Calculated properties

- clean AlN(10-10), neutral P atom on N's site, 1.23 nm² cell: ωB97M-V//r2SCAN+rVV10 (remark: r2SCAN+rVV10 missed its lab check) segregation energy from the sixth atomic layer to the top atomic layer (negative if favourable) -3.13 eV, segregation energy from the sixth atomic layer to the second atomic layer (negative if favourable) -0.87 eV, segregation energy from the sixth atomic layer to the third atomic layer (negative if favourable) -0.44 eV, segregation energy from the sixth atomic layer to the fourth atomic layer (negative if favourable) -0.06 eV
- clean (110) surface of GaAs strained in-plane by −3.0%, neutral Al atom on Ga's site, A = 1.27 nm² per surface cell: RPBE//r2SCAN+rVV10 (remark: r2SCAN+rVV10 missed its lab check) segregation energy from the sixth atomic layer to the top atomic layer (negative if favourable) 0.25 eV, segregation energy from the sixth atomic layer to the second atomic layer (negative if favourable) -0.01 eV, segregation energy from the sixth atomic layer to the third atomic layer (negative if favourable) 0.01 eV, segregation energy from the sixth atomic layer to the fourth atomic layer (negative if favourable) 0.00 eV